Computed values

SiO2/4H-SiC(11-20) interface, O atom (bonded to 2 Si at 1.61 to 1.62 Å with an angle of 116°; 4.1 Å from the defect's centre; 1.4 Å into the amorphous SiO2 from the interface) at Si on C's site (charge 0; 2.0 Å into the 4H-SiC from the interface) in a stack by PBEsol ΔSCF on HSE06 geometries (remark: atoms' shifts narrowly missed their lab check; one small model of the interface) => defect-induced shift in the O 1s binding energy of the same atom -0.35 eV, initial-state part of the defect-induced O 1s BE shift (same atom, with vs. without the defect) -0.84 eV, final-state term of ΔEB(O 1s) relative to the same atom in the defect-free model 0.49 eV
amorphous In-Ga-Zn oxide (In:Ga:Zn = 2:1:3), O atom (neighbours Zn at 1.93 Å (which has 4 O), Zn at 1.95 Å (4 O), Zn at 2.00 Å (4 O), In at 2.22 Å (5 O)), defect-free, quenched sample 5 by r2SCAN ΔSCF (remark: not checked against measurements; a learned potential made the glass) => O 1s chemical shift in binding energy, referenced to the average of all O sites in the defect-free film -0.26 eV
hexagonal La2O3 in P-3m1, Si on La's site next to interstitial O, charge -1, on the O site with 4 La at 2.37 to 2.45 Å, atom: O with 1 Si at 1.68 Å and 3 La at 2.63 to 2.77 Å, 1.7 Å from the defect by PBEsol ΔSCF on r2SCAN geometries (remark: such values missed their lab check) => O 1s core-level shift relative to the same site in the perfect crystal 0.71 eV, O 1s core-level binding energy shift relative to the average over O sites in the perfect crystal 0.84 eV
orthorhombic Hf0.5Zr0.5O2 capacitor with W(001) electrodes, O atom (bonded to 2 Hf at 2.11 to 2.26 Å and 2 Zr at 2.20 to 2.32 Å; 2.7 Å from the defect's centre; 3.8 Å into the orthorhombic Hf0.5Zr0.5O2 from the electrode's outer plane that the polarization points towards) at an O vacancy (4.1 Å into the orthorhombic Hf0.5Zr0.5O2 from the electrode's outer plane that the polarization points towards) in a stack by LAK ΔSCF on r2SCAN geometries (remark: atoms' shifts narrowly missed their lab check; one small model of the interface) => defect-induced shift in the O 1s binding energy of the same atom 0.03 eV
monoclinic HfO2, (Si_Hf–Nb_Hf) defect complex, charge +1, atom: O with 1 Si at 1.70 Å and 3 Hf at 2.38 to 2.79 Å, 1.7 Å from the defect by PBEsol ΔSCF on r2SCAN geometries (remark: such values missed their lab check) => O 1s core-level shift relative to the same site in the perfect crystal 0.50 eV, O 1s core-level binding energy shift relative to the average over O sites in the perfect crystal 0.74 eV
α-cristobalite SiO2(101) with 4.9 single silanols per nm², O atom (in C6H13O3V; bonded to C and V) of the adsorbed product of the step O-VO(OiPr)2* + H → O-VO(OiPr)(OCMe2)* + H2 (earlier: VO(OiPr)3 binds at O-H and loses OiPr as iPrOH), coverage 0.61 per nm² by r2SCAN ΔSCF on r2SCAN+rVV10 geometries (remark: not checked against measurements; the product may have lower forms; less sure, as electrons probably drifted into a level that the hole pulls down) => core-level O 1s binding-energy shift (relative to O bonded to C and V in gaseous VO(OiPr)3) 1.37 eV, final-state (screening) part of the O 1s shift (relative to O bonded to C and V in gaseous VO(OiPr)3) -0.19 eV
W(110)/monoclinic HfO2(010)/W(110) with an excess of 5.6 O atoms nm⁻², added O atom (bonded to 3 W at 2.07 to 2.19 Å and 2 Hf at 2.28 to 2.78 Å; 1.3 Å outside the electrode's outer plane) at interstitial O (1.3 Å outside the electrode's outer plane) in a stack by r2SCAN ΔSCF (remark: atoms' shifts narrowly missed their lab check; one small model of the interface; the shift's zero is unsure by a few tenths of an eV) => O 1s core-level binding-energy shift ΔEB from the mean peak position 3 to 5.5 Å from the metal in monoclinic HfO2(010) with the defect absent 0.04 eV
monoclinic HfO2(001) on amorphous SiO2, O atom (bonded to 2 Si at 1.58 to 1.69 Å with an angle of 123°; 2.4 Å from the defect's centre; 6.1 Å into the amorphous SiO2 from the interface) at an O vacancy (charge +2; 4.9 Å into the amorphous SiO2 from the interface) in a stack by HSE06 ΔSCF (remark: atoms' shifts narrowly missed their lab check; one small model of the interface) => defect-induced shift in the O 1s binding energy of the same atom 2.92 eV
amorphous In-Zn-O with In:Zn = 2:1, O atom (neighbours In at 2.08 Å (which has 5 O), In at 2.23 Å (6 O), In at 2.24 Å (5 O), In at 2.28 Å (6 O)), quenched structure 3, no defects by HSE06 ΔSCF on r2SCAN geometries (remark: not checked against measurements; a learned potential made the glass) => O 1s chemical shift in binding energy, referenced to the average of all O sites in the defect-free film 0.02 eV
amorphous In-Ga-O with In:Ga = 1:2, O atom (of a hydroxyl; neighbours Ga at 1.85 Å (which has 4 O), In at 2.35 Å (6 O), In at 2.49 Å (6 O); H at 1.013 Å; 1.01 Å from the defect) at interstitial H (charge +1; as a hydroxyl; nearest metals Ga at 2.4 Å, In at 2.8 Å, Ga at 2.8 Å, In at 3.0 Å and Ga at 3.1 Å) by HSE06 ΔSCF on r2SCAN geometries (remark: a learned potential made the glass; without the cell's charged background, about 0.2 eV higher per unit of positive charge) => O 1s chemical shift in binding energy, referenced to the average of all O sites in the defect-free film 1.23 eV
a-In–Ga–Zn–O with cation ratio In:Ga:Zn = 1:4:1, O atom (neighbours Ga at 1.79 Å (which has 4 O), In at 2.09 Å (5 O), In at 2.14 Å (4 O); 2.48 Å from the defect) at interstitial H (charge -1; as H on metal; nearest metals In at 1.9 Å, In at 2.1 Å, Ga at 2.8 Å, In at 3.0 Å and Ga at 3.0 Å) by LAK ΔSCF on r2SCAN geometries (remark: not checked against measurements; a learned potential made the glass; usually not the lowest form at this charge; without the cell's charged background, about 0.2 eV higher per unit of positive charge) => O 1s chemical shift in binding energy, referenced to the average of all O sites in the defect-free film -0.69 eV